| Crystal | Space group | Case | Method | Result |
|---|---|---|---|---|
| Ba2 O8 Zr3 | #12 | for T = 300 K | DFT-r2SCAN | lattice thermal conductivity (a) 3.8 W/(m K); lattice thermal conductivity (b) 4.5 W/(m K); lattice thermal conductivity (c) 5.6 W/(m K) |
| ordered In0.25Al0.75Te | #186 | n-type carriers | HSE06+SOC | Seebeck coefficient at 900 K (doping 1e+18 per cm³) -682 μV/K; Seebeck coefficient at 900 K (doping 1e+19 per cm³) -487 μV/K; Seebeck coefficient at 900 K (doping 1e+20 per cm³) -293 μV/K; Seebeck coefficient at 900 K (doping 1e+21 per cm³) -121 μV/K |
| Ba1 O2 Pd1 | #63 | - | DFT-r2SCAN | isochoric specific heat at 298 K 0.304 J/(g K) |
| C1 K2 N2 | #12 | n-type carriers | HSE06+SOC | Seebeck coefficient at 300 K (doping 1e+18 per cm³) -448 μV/K; Seebeck coefficient at 300 K (doping 1e+19 per cm³) -254 μV/K; Seebeck coefficient at 300 K (doping 1e+20 per cm³) -93 μV/K; Seebeck coefficient at 300 K (doping 1e+21 per cm³) -22 μV/K |
| RbLiU2S5 | I4/mcm | at 300 K | DFT-r2SCAN | frequency below which heat is carried (50%) 37 cm-1; frequency below which heat is carried (90%) 136 cm-1 |
| Ag1 O1 P1 Th1 | #129 | - | DFT-r2SCAN | rms displacement at 298 K (Th, c) 0.076 Å; rms displacement at 298 K (Th, perpendicular to c) 0.064 Å; rms displacement at 298 K (Ag, c) 0.115 Å; rms displacement at 298 K (Ag, perpendicular to c) 0.099 Å; rms displacement at 298 K (P, c) 0.080 Å; rms displacement at 298 K (P, perpendicular to c) 0.079 Å |
| Cs2ZrO3 | Cmcm | - | DFT-r2SCAN | static dielectric constant 13.6 |
| Hf1 O4 Sn1 | #109 | - | DFT-r2SCAN | nearest neighbours (Hf–O) 2.07 Å; nearest neighbours (Sn–O) 2.07 Å |
| Sr2CaTeO6 | P21/c | electrons | HSE06+SOC | Seebeck coefficient at 300 K (doping 1e+18 per cm³) -400 μV/K; Seebeck coefficient at 300 K (doping 1e+19 per cm³) -210 μV/K; Seebeck coefficient at 300 K (doping 1e+20 per cm³) -67 μV/K |
| Mg3 Mo1 O6 | #146 | - | DFT-r2SCAN | mean on site force constant (Mg) 166 N/m; mean on site force constant (Mo) 607 N/m; mean on site force constant (O) 224 N/m |
| Mo1 Nb2 O8 | #1 | p-type carriers | HSE06+SOC | Seebeck coefficient at 300 K (doping 1e+18 per cm³) 655 μV/K; Seebeck coefficient at 300 K (doping 1e+19 per cm³) 457 μV/K; Seebeck coefficient at 300 K (doping 1e+20 per cm³) 263 μV/K; Seebeck coefficient at 300 K (doping 1e+21 per cm³) 94 μV/K |
| CaLa2RhO6 | P21/c | - | DFT-r2SCAN | mean phonon frequency (Ca) 269 cm-1; mean phonon frequency (La) 121 cm-1; mean phonon frequency (Rh) 256 cm-1; mean phonon frequency (O) 377 cm-1 |